DFT results

[r²SCAN] InGaZnO4 with an amorphous structure, O atom (bonded to 4 Zn; 3.41 Å from the defect) at an O vacancy (charge 0; the missing O was bonded to 2 Ga and 1 Zn; nearest metals In at 2.1 Å, Zn at 2.1 Å, Ga at 2.2 Å, Ga at 2.9 Å and In at 3.2 Å) (remark: not checked against measurements; a learned potential made the glass; with the core hole its sign may differ): ΔE_B(O 1s, initial state) with respect to the pristine-film O average = -0.07 eV, initial-state O 1s core-level binding energy shift relative to the same atom in the defect-free structure = 0.13 eV